Simulation summary

Crystal & Functional & Remark & log stability constant (log₁₀ K) at 25 °C & Δ$_{r}$G° at 25 °C [kJ/mol] \\
\hline
Cl⁻ binding to [ZrCl(H$_{2}$O)$_{7}$]³⁺ in water to give [ZrCl$_{2}$(H$_{2}$O)$_{6}$]²⁺ and H$_{2}$O & ωB97M-V/SMD//B3LYP-D4 with 12 explicit outer waters & this method missed its lab check; the method's mean absolute error on like measurements is 1.8 log units & -5.6 & 32.2 \\